Simulation summary

| formula | case | expt. | method | remark | result |
|---|---|---|---|---|---|
| wurtzite Al₀.₇₅Sc₀.₂₅N doped with 16.7% Y on the cation sites | (0001) film, -3% biaxial strain, one Al₂₈Sc₁₂Y₈N₄₈ SQS | - | DFT-PBEsol | not checked against measurements | unit-cell edge length a 3.257 Å; c-axis lattice constant 5.231 Å |
| polar orthorhombic (Pca21) Hf0.5Zr0.5O2 with Ge on 6.25% of the cation sites | (001) film at -3% biaxial strain, one quasi-random Hf15Zr15Ge2O64 cell | - | DFT (LDA) | not checked against measurements | unit-cell edge length a 5.058 Å; b-axis lattice parameter 4.827 Å; c-axis lattice constant 5.119 Å |
| maldonite (Au₂Bi) | - | a = 7.94 Å (C15 (Cu2Mg type)) | DFT-r2SCAN | - | lattice parameter along the a axis 8.026 Å |
| wurtzite GaN doped with 33.3% Dy on the cation sites | stress-free, Ga₃₂Dy₁₆N₄₈ SQS supercell, one configuration | - | DFT (LDA) | not checked against measurements | unit-cell edge length a 3.363 Å; c-axis lattice constant 5.264 Å |
| rutile TiO₂ supercell (8 formula units) with 1 Ge substituting for Ti | coherent (101) epitaxy on SnO₂, film symmetry P1, in the basis of the undistorted rutile cell | - | DFT-PBEsol | not checked against measurements | unit-cell edge length a 4.772 Å; unit cell parameter b 4.769 Å; c lattice parameter 2.912 Å; Vf.u. 33.07 Å³; maximum absolute deviation of the lattice angles α, β, γ from 90° 3.8 ° |
| wurtzite AlN with Y on 33.3% of the cation sites | (0001) film at +3% biaxial strain, one quasi-random Al32Y16N48 cell | - | DFT-r2SCAN | not checked against measurements | unit-cell edge length a 3.451 Å; c-axis lattice constant 5.020 Å |
| layered hexagonal (held flat) AlN with Y on 16.7% of the cation sites | clamped to the wurtzite phase's (0001) plane at 0% biaxial strain, one quasi-random Al40Y8N48 cell | - | r2SCAN+rVV10 | not checked against measurements | unit-cell edge length a 3.224 Å; c-axis lattice constant 4.668 Å |
| AuCu3-type LaSn₃ | - | a = 4.77 Å (L1_2) | DFT-PBEsol | - | lattice parameter along the a axis 4.734 Å |
| wurtzite ZnO doped with 16.7% Mg on the cation sites | (0001) film, +2% biaxial strain, one Zn₄₀Mg₈O₄₈ SQS | - | DFT (LDA) | not checked against measurements | unit-cell edge length a 3.259 Å; c-axis lattice constant 5.022 Å |
| Pca2₁ ZrO₂ with 12.5% Ce on the cation sites | (001) film, +2% biaxial strain, one Zr₂₈Ce₄O₆₄ SQS | - | DFT (LDA) | not checked against measurements | unit-cell edge length a 5.348 Å; b-axis lattice parameter 5.169 Å; c-axis lattice constant 5.020 Å |
| rock salt AlN with compensating vacancies on 2.08% of the cation sites and compensating vacancies on 2.08% of the N sites | σ = 0, Al₄₇N₄₇ supercell | - | r2SCAN+rVV10 | - | unit-cell edge length a 4.040 Å |
| zinc-blende-type AlN alloyed with Ge, with cation-site fractions of 18.8% Ge and 6.25% compensating vacancies | stress-free, Al₃₆Ge₉N₄₈ SQS supercell, one configuration | - | DFT-r2SCAN | not checked against measurements | unit-cell edge length a 4.387 Å |